- chalcopyrite MgSiP2 in I-42d, Hf substituting for Mg, 1 in 10: r²SCAN lattice parameter a 5.710 Å, average bond length at the dopant site (4 nearest neighbors) 2.532 Å, volumetric strain based on volume per atom 0.403 %
- Zn3Ta2NbF18 in Immm: PET-MAD-S 1.6 (machine-learned potential) max. Γ phonon freq. (computed cell) 634.5 cm-1
- AlCuLaSi2 in No. 119, (100)-oriented surface, 4.1 Å thick film: r²SCAN+SOC surface energy γ 1.21 J/m2
- FeNi12Pd2Pt in No. 25, neutral Ni vacancy defect (Vac_{Ni}) (site 5 of 8), supercell of 32 atoms: r²SCAN (remark: doubtful) net magnetic moment of the simulation cell (spin only) 25.87 μB
- Fe3Pt in No. 194, (10-10)-oriented surface, 11.2 Å thick film: HSE06 electron work function 4.58 eV
- Pd8SnAs2 in P-1, (100) surface, 8.9 Å film: HSE06 (remark: doubtful: it includes the strain energy of another functional's geometry) surface energy γ 1.14 J/m2
- CdSe in No. 59, (100)-oriented surface, 10.8 Å thick film: HISS theoretical direct band gap 2.506 eV [experimental value: bulk CdSe (P63mc): band gap 1.74 eV (300 K)]
- CoSnZn in No. 40, (010)-oriented surface, 8.1 Å thick film: r²SCAN+rVV10 density of states N(E) averaged over approximately EF ± 0.2 eV 0.485 states/eV per atom, spin polarization near EF -6.67 %, maximum local spin moment 1.774 μB
- Al6CuNi2Rh3 in No. 12, (001)-oriented surface, 18.7 Å thick film: GGA-PBEsol density of states N(E) averaged over approximately EF ± 0.2 eV 0.443 states/eV per atom
- Ge2Si in No. 20, Bi replacing Ge (Bi_{Ge}) (site 2 of 3), sublattice concentration 1/32: GFN1-xTB (tight binding) theoretical widest DOS gap near the Fermi level EF 0.729 eV, theoretical gap between the highest occupied and lowest unoccupied levels 0.000 eV
- AlCa2Rh3Si4 in No. 115, neutral Rh vacancy defect (Vac_{Rh}) (5-fold site), supercell of 30 atoms: r²SCAN mean radial shift ⟨Δr⟩ of the defect's first neighbours (negative if inward) -0.021 Å, greatest distance moved by any host atom 0.392 Å
- CeInPd2 in No. 194: HSE12s theoretical bandgap 0.00 eV [experimental value: band gap 0 eV (a metal, no gap)]
- InSn in No. 141, (110)-oriented surface, 6.9 Å thick film: HSE06 (remark: doubtful: it includes the strain energy of another functional's geometry) surface energy γ 0.30 J/m2
- Hf4MoPd3 in No. 123: r²SCAN density of states N(E) averaged over approximately EF ± 0.4 eV 0.814 states/eV per atom
- ordered BaAl1.5Ga0.5Se4 in No. 6: AM05 (remark: doubtful: it includes the strain energy of another functional's geometry) mixing energy relative to BaGa2Se4 and BaAl2Se4 in the Cccm structure 0.309 meV per atom
- FeNi2PdPt in No. 1: PET-OMat-S (machine-learned potential) B0 160 GPa
- RhSrZn in No. 129, (100)-oriented surface, 9.0 Å thick film: HSE03 theoretical bandgap 0.00 eV
- CrIr7 in Fm-3m: r²SCAN lattice parameter a 7.660 Å
- AuSbSn in No. 61: r²SCAN theoretical bandgap 0.00 eV
- FO4RbS in No. 2, P replacing O (P_{O}) (site 4 of 4), sublattice concentration 1/16: r²SCAN lattice parameter a 5.621 Å, b 5.827 Å, unit-cell edge length c 7.520 Å, mean distance between the dopant and the closest atom 1.616 Å, volumetric strain based on volume per atom 6.172 %
- BiBr3 in No. 14, two-dimensional crystal, 2L: r²SCAN+D3(BJ) ionization potential 7.38 eV
- SV in No. 187, neutral H at an interstitial site (H_{i}), supercell of 36 atoms: HSE06 density of states N(E) averaged over approximately EF ± 0.4 eV 0.516 states/eV per atom
- AgAuCoSn2 in No. 156, (11-20)-oriented surface, 6.5 Å thick film: PBEsol+DMFT maximum dynamically screened moment of a d shell in the paramagnetic state 0.770 μB, largest instantaneous d-shell magnetic moment 1.527 μB, quasiparticle mass enhancement 1.965
- B20 NiSi, W replacing Si (W_{Si}), sublattice concentration 1/16: PET-MAD-S 1.6 (machine-learned potential) substitution energy 0.03 eV